First-principles data

compound	space group	system	method	remark	result
α-quartz silicon(IV) oxide	P3$_{2}$21, No. 154	iridium replacing silicon, ground-state structure at each charge state q	DD-r²SCAN	the supercell may bias an open shell's anisotropy; not checked against measurements	dE_f/dε for biaxial strain in the (001) plane, tension positive, q = 0 -99 meV/%; strain derivative of the defect formation energy for uniaxial stress along [100] (tensile strain positive), charge state 0, minimum over defect orientations -64 meV/%; strain derivative of the defect formation energy for uniaxial stress along [100] (tensile strain positive), charge state 0, maximum over defect orientations -1 meV/%
bare α-Al2O3(0001)	-	C atom (bonded to 3 H and Ga; C-Ga 1.98 Å) of intact adsorbed GaMe3, coverage 0.73 per nm²	PBEsol ΔSCF on r²SCAN+rVV10 geometries	not checked against measurements; at best metastable, as a reacted form is lower	ΔBE(C 1s) vs. C bonded to 3 H and Ga in GaMe3(g) -0.48 eV
elemental silicon	Fd$\bar{3}$m, No. 227	cleavage along a (111) plane doped with Zn at Si sites, Zn coverage 1.95 atoms nm⁻² or 1 per 4 primitive 1×1 cells, no net cell charge, cleavage through a 2.36 Å interlayer gap	r²SCAN	on a k-mesh that may miss the band edges	calculated band-gap energy at an unrelaxed cleavage opening of 2.2 Å 0.00 eV
4H-carborundum	-	tungsten in an interstitial position, N↑ − N↓ equivalent to 1 μB at q = +1 and 0 μB at q = 0	DD-r²SCAN + one-dimensional multiphonon theory with HSE06 coupling	other routes probably dominate; such values missed their lab check badly, and real capture can be far faster	direct MPE electron capture cross section at room temperature (initial charge +1) 1.2e-19 cm²
breakdown of CHCHCCHCH already adsorbed on Co/Si-terminated CoSi$_{2}$(110) into CHCHCCH* and CH*	-	-	RPBE//rev-vdW-DF2	-	activation energy from the adsorbed reactant 1.87 eV
gas-phase reaction HfI4 + Si(OH)2(OSiH3)2 → Hf(OSi(OH)(OSiH3)2)I3 + HI	-	second reactant: a molecular model of a geminal silanol; surface modeled: silica	ωB97M-V//ωB97X-D3(BJ)	not checked against measurements; another of the model's groups binds in the highest saddle, which may lie too low	singlet TS enthalpy relative to isolated reactants (T = 298 K) -25.4 kJ mol⁻¹
β-Si$_{3}$N$_{4}$(0001) with 6.0 NH$_{2}$ and 6.0 NH per nm², after Br-for-NH$_{2}$ exchange at 6.0 per nm²	-	reaction NH2(surface) + 1/2 Br2(g) → Br(surface) + 1/2 N2(g) + H2(g), 1.50 nm² slab cell	HSE06//r²SCAN+rVV10	not checked against measurements	mean energy of reaction for building up this coverage from zero 0.32 eV
bare Co(0001)	-	reaction [C2H3O2]* + MoCl5 → Cl* + [C2H3O2]MoCl4* at a full inhibitor layer of acetic acid (bound by AcOH → C2H3O2* + ½ H2; 6.8 per nm²), 1.47 nm² cell	r²SCAN+rVV10	not checked against measurements; a chelated product may be lower; a product has no bond to the surface, and might desorb	reaction energy to the adsorbed products, relative to the separated reactants -1.84 eV
amorphous SiOC (9 at.% C, no H, modeled as Si$_{42}$C$_{10}$O$_{64}$)	-	one Ne atom, min.-energy site, 1 cell, d(center–nearest atom) = 3.09 Å in pristine glass, min. contact d(Ne···O) = 3.10 Å	r²SCAN+rVV10	not checked against measurements; the glass is a bond-switching model	solution energy E$_{sol}$ (gas-phase reference, negative = bound) -0.16 eV; solution-energy zero-point correction ΔE$_{ZPE}$ 0.01 eV
O substitutional at the Te site of freestanding single-layer 2H-MoTe$_{2}$	-	-	rev-vdW-DF2	-	preferred charge state when the Fermi level lies at the middle of the band gap 0.00 e
the gas-phase dissociative electron attachment e⁻ + CH2FCF2 → C2HF3⁻ + H	-	parent molecule: 1,1,2-trifluoroethyl radical	r²SCAN-D4//ωB97X-D3(BJ)	not checked against measurements	thermochemical threshold at 0 K 2.43 eV
cyclo[C(CH2CH3)CH2CH2CH2CH] adsorbed on Ni/Si-terminated NiSi(010) (axes b < a < c)	-	-	detailed balance with unit sticking on r²SCAN+rVV10//rev-vdW-DF2	the same calculation in rev-vdW-DF2 missed its lab check on binding energies	log10 k$_{des}$ (s⁻¹) at 200 °C -5.0; log10 k$_{des}$ (s⁻¹) at 300 °C -0.9; log10 k$_{des}$ (s⁻¹) at 400 °C 2.0
S substituting for one Ir atom at a depth of 0.6 Å in Si-terminated IrSi(011)	-	unit cell with b < a < c, S leaves the site during geometry optimization	BEEF-vdW on rescaled rev-vdW-DF2 geometries	the same calculation in rev-vdW-DF2 missed its lab check on pure metals; reference state: a whole plane shifted sideways, so it may depend on the slab's size	energy of segregation from the corresponding site 3.5 Å deep to this site (negative if favorable) -1.82 eV
vapor-phase conversion of ZrCl$_{4}$ and Al(C$_{2}$H$_{5}$)$_{3}$ into Zr(C$_{2}$H$_{5}$)Cl$_{3}$ and Al(C$_{2}$H$_{5}$)$_{2}$Cl by exchange of ligands	-	-	ωB97X-D3(BJ)	-	R_Zr–Cl (reacting bond in reactant 1) 2.31 Å; Zr–Cl Mayer bond order in the first reactant (reacting bond) 1.12; Hirshfeld charge of Zr in the first reactant 0.63 e; length of the aluminum–carbon bond that reacts in the second reactant 1.96 Å; Al-C Mayer BO (reacting bond, reactant 2) 1.03; Hirshfeld partial charge on the Al atom of the second reactant 0.57 e
single niobium atom substituted into the molybdenum lattice 4.4 Å beneath the (110) face	-	-	BEEF-vdW on rescaled rev-vdW-DF2 geometries	the same calculation in rev-vdW-DF2 missed its lab check on pure metals	energy to replace one molybdenum atom with niobium using the elemental solids as reservoirs -0.39 eV
SiO$_{2}$/GaN stack with interfaces on the polar GaN faces	-	mean line of the regular Ga atoms inside the GaN in a stack	PBEsol ΔSCF on HSE06 geometries	one small model of the interface	Ga 2p core-level shift vs. GaCl$_{3}$ gas (solid BE from the GaN VBM, gas BE from the vacuum level) -10.16 eV